First-principles data

r2SCAN gives Pd3Bi in P63/mmc a Bi NQCC (absolute value) of 95.9 MHz and a highest Bi NQR frequency of 16.0 MHz.
r2SCAN gives Sr2Ca4La in P3m1 a shear modulus μ of 9.1 GPa, a modulus of elasticity of 23.1 GPa, a Poisson coefficient of 0.27, a crystallographic density Dx of 2.44 g/cm3, a bulk modulus of elasticity of 16.7 GPa and a universal anisotropy index A^U of 1.2.
r2SCAN predicts that monoclinic Pd2Ni2TiHf2As4 in Pm, monoclinic has a 5d orbital population per Hf atom (occupied states) of 3.1, a Hf 5d-band center vs. EF (occupied states) of -3.24 eV, a 3d orbital population per Ti atom (occupied states) of 2.9, a Ti 3d-band center vs. EF (occupied states) of -2.36 eV, a 3d orbital population per Ni atom (occupied states) of 8.9 and a Ni 3d-band center vs. EF (occupied states) of -2.29 eV.
r2SCAN predicts that tetragonal cesium monosilicide in I4_1/acd, tetragonal has a mean Bader atomic volume of cesium of 40.0 Å3 and a mean Bader atomic volume of silicon of 35.6 Å3.
r²SCAN+rVV10 shifted to the HSE06 gap predicts that monoclinic cesium zinc neptunium sulfide (Cs2ZnNp2S6) in C2/m, monoclinic has a calculated absorption threshold measured from the band-gap energy of 0.01 eV, a direct absorption edge (α = 10 μm⁻¹) of 3.34 eV, a direct absorption coefficient at 589 nm of 0.00 per μm and an ideal PCE at 0.5 μm absorber thickness (direct transitions only) of 12.8 %.
r²SCAN+U gives cubic chromium(III) fluoride in Fd-3m, cubic a mean Bader atomic volume of chromium of 7.5 Å3 and a mean Bader atomic volume of fluorine of 14.2 Å3.
r²SCAN+U gives namansilite (MnNaSi2O6) a total magnetic moment per atom of 0.40 μB/atom.
r²SCAN+rVV10 gives monoclinic rubidium potassium telluride (RbKTe5) in Cm, monoclinic an electron mass 27° off the [101] direction of 0.061 m0, an electron mass 13° off the [10−1] direction of 1.9 m0 and an electron effective mass along [010] of 2.6 m0.
r2SCAN predicts that BaAg2PdF6 in C2/m has a B/G of 3.68, a longitudinal sound velocity vL of 3.70 km s⁻¹, a S-wave velocity VS of 1.65 km s⁻¹, a Debye sound velocity vD of 1.86 km s⁻¹, a θD of 220 K and a minimum lattice thermal conductivity of 0.61 W/(m·K).
r2SCAN gives tetragonal barium magnesium copper germanide (BaMgCuGe2) in I-4m2, tetragonal an interband contribution to ε2 at 0.5 eV of 17, an interband contribution to ε2 at 0.75 eV of 16, an interband contribution to ε2 at 1 eV of 6.0, an interband contribution to ε2 at 1.25 eV of 12, an interband contribution to ε2 at 1.5 eV of 19 and an interband contribution to ε2 at 2 eV of 13.
r2SCAN gives tetragonal Ca2PtZn4Ga3 intermetallic in P-4m2, tetragonal a position of the reflectivity dip of 630 nm and a reflectivity at the dip of 61 %.
r²SCAN+rVV10 predicts that triclinic C12H15O2S4Sb in P-1, triclinic has a hull distance of 185 meV atom⁻¹, a cohesive energy (E_coh) of 4.49 eV per atom, a crystallographic density Dx of 1.85 g/cm3 and a SOC-corrected formation energy of -0.130 eV per atom.
r²SCAN+U+rVV10 gives trigonal cesium magnesium nickel chloride (Cs2MgNiCl6) in P-3m1, trigonal a hull distance of 0.0 meV atom⁻¹ and a crystallographic density Dx of 3.51 g/cm3.
r²SCAN+U predicts that CuMnPtO6 in C2/c has a Vzz at the Cu nucleus of 15.0 ×10²¹ V/m², a quadrupole asymmetry parameter for copper of 0.93, a Cu NQCC (absolute value) of 79.5 MHz, a highest Cu NQR frequency of 45.1 MHz, a Vzz at the Mn nucleus of 0.60 ×10²¹ V/m² and a quadrupole asymmetry parameter for manganese of 0.60.
r2SCAN gives MgCu2-type Pt2Ba a N(EF) with SOC of 0.49 per eV per atom.
r2SCAN predicts that rhombohedral Y3MgNi8 intermetallic in R3m, rhombohedral has an average Y Bader charge of 1.50 e, an average Mg Bader charge of 1.52 e and an average Ni Bader charge of -0.75 e.